Simulation summary

Calculations on AuPS4Zn (space group I-4, #82) (temperature: 300, doping: 19) with a constant relaxation time in r2SCAN with spin-orbit coupling yield a thermoelectric power from the band structure alone for 10¹⁹ electrons/cm³ at 300 K of -156 uV/K and a p-type Seebeck coefficient S (10¹⁹ cm⁻³, 300 K, CRTA) of 444 uV/K.

Calculations on PtTl (space group P6/mmm, #191) with r2SCAN meta-GGA yield a phonon contribution to the resistivity at T = 300 K along the best-conducting axis of 6.93 μΩ-cm, a ρ_max/ρ_min over crystal directions of 8.81, a phonon-limited resistivity at 77 K from the Ziman formula (r2SCAN) of 3.87 μΩ-cm, a r2SCAN phonon-limited TCR at 300 K of 0.339 % per K, a r2SCAN Drude scattering time τ at 300 K of 9.8 fs and a Drude plasma frequency calculated with r2SCAN of 5.44 eV.

Calculations on Al2CaO6Th (space group Pmc2_1, #26) with r2SCAN meta-GGA yield a modulus of rigidity of 119 GPa and a Young's modulus of 296 GPa.

Calculations on CdI2-type iridium ditelluride with linear response in r2SCAN yield an electron-phonon coupling constant of 0.92.